Crystal  Symmetry  Method  Remark  Room-temperature resistivity [μΩ cm]
trigonal Ba3Zn2  P-3m1, No. 164  DFT-PBEsol  doubtful  139
cubic Mo2Ta  Fd-3m, No. 227  DFT-PBEsol  doubtful  94